First-principles data

When the V_O defect in ZnO (zinc(II) oxide) (charge +1, spin 1/2, about C3v symmetry, nucleus: Zn with 4 O at 1.96 to 2.00 Å, 3.17 Å from the atom with the most spin, mean of 6 alike) is calculated with hybrid DFT (HSE06) (remark: this charge is never the stable one), the ⁶⁷Zn quadrupolar coupling constant C_Q is 4.36 MHz, the EFG asymmetry parameter η is 0.74, the integrated spin magnetization in the atom's Voronoi volume is 0.002 electrons, the p-projected spin magnetization within the atom's PAW sphere is 0.001 electrons and the N_d↑ − N_d↓ in the atom's PAW sphere is 0.001 electrons.